{"compound": "Zn15GeS16", "space_group": "I-43m", "method": "r2SCAN meta-GGA", "modulus of rigidity [GPa]": 22, "Young's modulus E [GPa]": 60}
{"compound": "Hg2CdZnSeS3", "space_group": "Cm", "method": "r2SCAN meta-GGA", "modulus of rigidity [GPa]": 18, "Young's modulus E [GPa]": 50}
{"compound": "YbTe", "space_group": "Fm-3m", "method": "r2SCAN+rVV10", "modulus of rigidity [GPa]": 33, "Young's modulus E [GPa]": 79}
{"compound": "Ta2FeAl3", "space_group": "P63/mmc", "method": "r2SCAN meta-GGA", "modulus of rigidity [GPa]": 124, "Young's modulus E [GPa]": 299}
{"compound": "ScAlF6", "space_group": "Fm-3m", "method": "r2SCAN meta-GGA", "modulus of rigidity [GPa]": 57, "Young's modulus E [GPa]": 147}
{"compound": "Pr23Mg4Pt7", "space_group": "P6_3mc", "method": "r2SCAN meta-GGA", "modulus of rigidity [GPa]": 19, "Young's modulus E [GPa]": 52}
{"compound": "CdSc2Ga4TiO12", "space_group": "P-1", "method": "r2SCAN meta-GGA", "modulus of rigidity [GPa]": 65, "Young's modulus E [GPa]": 171}
{"compound": "HfMnIr2", "space_group": "Fm-3m", "method": "r2SCAN meta-GGA", "modulus of rigidity [GPa]": 73, "Young's modulus E [GPa]": 196}
{"compound": "Ba2Pd6Si", "space_group": "R-3m", "method": "r2SCAN meta-GGA", "modulus of rigidity [GPa]": 30, "Young's modulus E [GPa]": 82}
{"compound": "KTlLa4O4Te3", "space_group": "P4/mmm", "method": "r2SCAN meta-GGA", "modulus of rigidity [GPa]": 20, "Young's modulus E [GPa]": 52}
{"compound": "KCa4Fe2TiSbO11", "space_group": "P2_1", "method": "r2SCAN meta-GGA", "modulus of rigidity [GPa]": 35, "Young's modulus E [GPa]": 88}
{"compound": "Ba2Mo2O4(OH)F7", "space_group": "P1", "method": "r2SCAN meta-GGA", "modulus of rigidity [GPa]": 24, "Young's modulus E [GPa]": 60}
{"compound": "KLa2ThSb2Te2", "space_group": "R-3m", "method": "r2SCAN+rVV10", "modulus of rigidity [GPa]": 24, "Young's modulus E [GPa]": 61}
{"compound": "TaIr5Zn2", "space_group": "I4/mmm", "method": "DFT (PBEsol)", "modulus of rigidity [GPa]": 144, "Young's modulus E [GPa]": 369}
{"compound": "NiIrGe2", "space_group": "C2/m", "method": "r2SCAN meta-GGA", "modulus of rigidity [GPa]": 80, "Young's modulus E [GPa]": 208}
{"compound": "Mn8VSi15O40", "space_group": "P-1", "method": "r2SCAN+U", "modulus of rigidity [GPa]": 82, "Young's modulus E [GPa]": 208}
{"compound": "Ti2MnFe", "space_group": "Fm-3m", "system": "nonmagnetic calculation", "method": "r2SCAN meta-GGA", "modulus of rigidity [GPa]": 87.6, "Young's modulus E [GPa]": 229}
{"compound": "Rb2Cu2HfTe4", "space_group": "P4_2/mcm", "method": "r2SCAN meta-GGA", "modulus of rigidity [GPa]": 14, "Young's modulus E [GPa]": 36}
{"compound": "Ga2GeO5", "space_group": "Pnnm", "method": "r2SCAN meta-GGA", "modulus of rigidity [GPa]": 63, "Young's modulus E [GPa]": 163}
{"compound": "Y11ScCo35GaB24", "space_group": "Cm", "method": "r2SCAN meta-GGA", "modulus of rigidity [GPa]": 137, "Young's modulus E [GPa]": 337}
{"compound": "Ba9Sn11O30", "space_group": "P1", "method": "r2SCAN meta-GGA", "modulus of rigidity [GPa]": 98, "Young's modulus E [GPa]": 242}
{"compound": "BaSc3Ru2Ge", "space_group": "I4/mmm", "method": "r2SCAN meta-GGA", "modulus of rigidity [GPa]": 37, "Young's modulus E [GPa]": 94}
{"compound": "Tl2SrTi2O6", "space_group": "I4/mmm", "method": "DFT (PBEsol)", "modulus of rigidity [GPa]": 16, "Young's modulus E [GPa]": 45}
{"compound": "AcPaC2", "space_group": "R-3m", "method": "r2SCAN+rVV10", "modulus of rigidity [GPa]": 48, "Young's modulus E [GPa]": 127}
{"compound": "Sb8Se9S3", "space_group": "P-1", "method": "r2SCAN+rVV10", "modulus of rigidity [GPa]": 14, "Young's modulus E [GPa]": 35}
{"compound": "VRh4Cu3", "space_group": "C2/m", "method": "r2SCAN meta-GGA", "modulus of rigidity [GPa]": 80, "Young's modulus E [GPa]": 213}
{"compound": "Mn5Bi", "space_group": "P4/nmm", "method": "r2SCAN meta-GGA", "modulus of rigidity [GPa]": 16, "Young's modulus E [GPa]": 41}
{"compound": "ZnAl2As2Te", "space_group": "C222_1", "method": "r2SCAN meta-GGA", "modulus of rigidity [GPa]": 36, "Young's modulus E [GPa]": 91}
{"compound": "Al2Ti7O15", "space_group": "C2/m", "method": "r2SCAN meta-GGA", "modulus of rigidity [GPa]": 95, "Young's modulus E [GPa]": 249}
{"compound": "Ca2Al6O11", "space_group": "P4_2/mnm", "method": "r2SCAN meta-GGA", "modulus of rigidity [GPa]": 130, "Young's modulus E [GPa]": 322}
{"compound": "TiSi2N4", "space_group": "P-3m1", "method": "r2SCAN+rVV10", "modulus of rigidity [GPa]": 97, "Young's modulus E [GPa]": 233}
{"compound": "Zr4TiGe3", "space_group": "I4/mcm", "method": "r2SCAN meta-GGA", "modulus of rigidity [GPa]": 71, "Young's modulus E [GPa]": 181}